compound  space group  theory  V/N [Å³/atom]
In2Ga2As3Sb  Amm2  PBEsol+D3(BJ)  26.1